When ScHgCsSe3 in Pnma is calculated with r2SCAN+rVV10, the energy of formation is -1.3 eV/atom. When Zn2Cu3Ca in P6/mmm is calculated with r2SCAN, the energy of formation is -0.2 eV/atom. When CuLi5Si2 in P-4m2 is calculated with r2SCAN, the energy of formation is -0.2 eV/atom. We ran r2SCAN on NaBa2H2I3 in Imm2 and found that its energy of formation is -1.4 eV/atom. When rock salt hafnium nitride in Fm-3m is calculated with r2SCAN, the energy of formation is -1.9 eV/atom. Experiment gives HfN (Fm-3m) a formation enthalpy of -368.84 kJ/mol (298 K). When Nb2BN in Cmcm is calculated with r2SCAN, the energy of formation is -1.1 eV/atom. When Sn2Pb5Hg in P4/mmm is calculated with r2SCAN, the energy of formation is 0.1 eV/atom. When K4GeO4 in I-42m is calculated with r2SCAN, the energy of formation is -1.7 eV/atom. We ran r2SCAN on CuKS in P4/nmm and found that its energy of formation is -0.7 eV/atom. We ran r2SCAN on Bi2Pd2Ba3S in Cmcm and found that its energy of formation is -1.0 eV/atom. When Ti2Zn3CdO8 in C2 is calculated with r2SCAN, the energy of formation is -2.2 eV/atom. We ran r2SCAN+rVV10 on thallium(I) chloride in Cmcm and found that its energy of formation is -1.2 eV/atom. Experiment gives TlCl (Pm-3m) a formation enthalpy of -204.1 kJ/mol (298 K). We ran r2SCAN on FeTl2BrF4 in P4/mmm and found that its energy of formation is -2.1 eV/atom. When WTiNa2O6 in R3 is calculated with HSE06, the energy of formation is -2.4 eV/atom. We ran r2SCAN+rVV10 on TiNaNSe in Pmmn and found that its energy of formation is -1.5 eV/atom. When Bi2Ni2TiMg in I-42d is calculated with r2SCAN+rVV10, the energy of formation is -0.3 eV/atom. When Ra3CoC3N3 in P6_3/m is calculated with r2SCAN, the energy of formation is -0.6 eV/atom. We ran r2SCAN+rVV10 on RbBrF2 in C2/m and found that its energy of formation is -1.9 eV/atom. We ran r2SCAN on AgRhS2 in C2/m and found that its energy of formation is -0.4 eV/atom. When CdCa2P2 in Cmc2_1 is calculated with HSE06, the energy of formation is -1.0 eV/atom. We ran r2SCAN on ThHoSbO2 in P4/nmm and found that its energy of formation is -3.0 eV/atom. When β-brass (ZnCu) is calculated with r2SCAN, the energy of formation is -0.1 eV/atom. When it is measured, the formation enthalpy is -24.1 kJ/mol (ordered). We ran r2SCAN+rVV10 on Be2SrAs2 in P-3m1 and found that its energy of formation is -0.7 eV/atom. When PdAg2Cl6 in P-31m is calculated with r2SCAN, the energy of formation is -0.6 eV/atom. When RhLa2Li in Fm-3m is calculated with r2SCAN+rVV10, the energy of formation is -0.3 eV/atom. We ran r2SCAN+rVV10 on MgCuBO3 in P2_1/m and found that its energy of formation is -2.2 eV/atom. When Co3ScB2 in P6/mmm is calculated with r2SCAN, the energy of formation is -0.5 eV/atom. We ran PBEsol on TlBa3N in P6_3/mmc and found that its energy of formation is -0.5 eV/atom. When CrMgN2 in R-3m is calculated with r2SCAN, the energy of formation is -0.8 eV/atom. We ran r2SCAN+rVV10 on β-potassium ditelluride and found that its energy of formation is -1.0 eV/atom. We ran r2SCAN on CuPd3H2 in R-3m and found that its energy of formation is -0.1 eV/atom. We ran r2SCAN on SnThTe in P4/nmm and found that its energy of formation is -1.1 eV/atom.